First-principles data

MACE-MPA-0+D3(BJ) (machine-learned potential) run on ordered Cd₀.₅Hg₀.₅Se₀.₂₅S₀.₇₅ in #5 finished: isotropic shear modulus μ (Hill approximation) = 12.09 GPa, aggregate Young's modulus Y (VRH) = 33.70 GPa, maximum zone-centre vibrational frequency of the computational cell = 266.1 1/cm, enthalpy of mixing ΔH_mix from the I-42d end members CdHgSe₂ and CdHgS₂ = 1.128 meV per atom, Poisson's ratio νH in the Hill approximation = 0.394, longitudinal wave speed cL in a polycrystal = 3.323 km/s
PET-OMat-S (machine-learned potential) run on Pb₆S₃SeTe₂ in #12 finished: isotropic shear modulus μ (Hill approximation) = 21.80 GPa, aggregate Young's modulus Y (VRH) = 56.51 GPa, Poisson's ratio νH in the Hill approximation = 0.296, longitudinal wave speed cL in a polycrystal = 3.133 km/s, shear sound speed (polycrystalline) = 1.685 km/s, ΘD (elastic) = 179.9 K